DFT results

[SOGGA] In4Ga3AlAs8 (Pm), neutral Ga-on-As antisite (site 2 of 8), 32-atom cell: calculated energy gap between occupied and unoccupied states = 0.000 eV
[DD-r²SCANH] SnSrK2Cl6 (#146), neutral strontium-on-potassium antisite (SrK) (site 1 of 2), 30-atom cell: calculated energy gap between occupied and unoccupied states = 3.599 eV, total magnetization of the cell = 1 μB, largest atomic spin magnetic moment = 0.390 μB
[HSE06] MnMgO2 (#12), neutral magnesium vacancy defect (VMg), 32-atom cell: calculated energy gap between occupied and unoccupied states = 1.648 eV, total magnetization of the cell = 2 μB, largest atomic spin magnetic moment = 4.394 μB
[HSE06] NiBaO3 (#186), copper at the nickel position (CuNi), 1 in 6: calculated energy gap between occupied and unoccupied states = 1.081 eV, total magnetization of the cell = 1 μB, largest atomic spin magnetic moment = 0.419 μB
[HSE06] Mo3WS4Te4 (#187), bromine at the sulfur position (BrS) (next to 3 Mo), 1 in 16: calculated energy gap between occupied and unoccupied states = 0.000 eV, total magnetization of the cell = 1 μB, largest atomic spin magnetic moment = 0.484 μB
[r²SCAN+rVV10] BiNa2Cs (#166), neutral bismuth vacancy defect (VBi), 32-atom cell: calculated energy gap between occupied and unoccupied states = 0.000 eV
[r2SCAN] ordered InAs0.375Sb0.625 (#8): calculated energy gap between occupied and unoccupied states = 0.000 eV
[HSE06] Ca3CoMnO6 (R-3c), neutral Co vacancy, 44-atom cell: calculated energy gap between occupied and unoccupied states = 1.077 eV, total magnetization of the cell = 23 μB, largest atomic spin magnetic moment = 3.021 μB
[GAM] Hg7CdS4Se4 (#6): calculated energy gap between occupied and unoccupied states = 0.000 eV
[PBEsol] Sr2Sb (I4/mmm), Pb substituting for Sb, 1 in 10: calculated energy gap between occupied and unoccupied states = 0.000 eV
[r²SCAN+rVV10] CdPb2Te3 (#71), neutral tellurium-on-lead antisite (TePb), 30-atom cell: calculated energy gap between occupied and unoccupied states = 0.000 eV
[HSE06] scheelite-type VLuO4, titanium at the lutetium position (Ti(Lu)), 1 in 4: calculated energy gap between occupied and unoccupied states = 1.857 eV, total magnetization of the cell = 1 μB, largest atomic spin magnetic moment = 0.777 μB
[GFN1-xTB (tight binding)] SnGe7Si4 (#6): calculated energy gap between occupied and unoccupied states = 0.000 eV
[HSE06+D3(BJ)] Ca3Sb2S4Te2 (#12), neutral calcium vacancy defect (VCa) (site 1 of 2), 33-atom cell: calculated energy gap between occupied and unoccupied states = 0.000 eV
[r²SCANh] AgK2As (#63), manganese at the silver position (MnAg), 25% Mn: calculated energy gap between occupied and unoccupied states = 0.764 eV, total magnetization of the cell = 4 μB, largest atomic spin magnetic moment = 3.985 μB
[HISS] hexagonal MoTe2, tin at the molybdenum position (SnMo), 1 in 8: calculated energy gap between occupied and unoccupied states = 0.000 eV, total magnetization of the cell = 0.000 μB, largest atomic spin magnetic moment = 1.257 μB
[HSE06] HfTe5 (Cmcm), Bi substituting for Hf, 1 in 6: calculated energy gap between occupied and unoccupied states = 0.000 eV
[HSE06] Al2GaN3 (#129), neutral nitrogen interstitial (N(i)), 48-atom cell: calculated energy gap between occupied and unoccupied states = 0.000 eV
[GAM] Li2Cr9Si16 (#1), close pair: calculated energy gap between occupied and unoccupied states = 0.000 eV
[PBEsol] Ga4AsSb3 (P-4m2), neutral Cu interstitial, 32-atom cell: calculated energy gap between occupied and unoccupied states = 0.000 eV
[r²SCAN+D4] Al6As5Sb (#21), neutral arsenic vacancy defect (VAs) (site 2 of 3), 24-atom cell (remark: doubtful: the moment doesn't fit the electron count, so bands are partly filled on this k-mesh): calculated energy gap between occupied and unoccupied states = 0.000 eV
[r2SCAN] TaSnO3 (#5), indium at the tin position (InSn) (site 2 of 2), 1 in 6 (remark: doubtful: the moment doesn't fit the electron count, so bands are partly filled on this k-mesh): calculated energy gap between occupied and unoccupied states = 0.000 eV
[AM05] Al8PAs5Sb2 (#8), neutral aluminum vacancy defect (VAl) (site 3 of 8), 32-atom cell: calculated energy gap between occupied and unoccupied states = 0.000 eV
[PBE0] V2HfBaO8 (#164), nitrogen at the oxygen position (N(O)) (3-fold site), 4.17% N: calculated energy gap between occupied and unoccupied states = 3.022 eV, total magnetization of the cell = 1 μB, largest atomic spin magnetic moment = 0.631 μB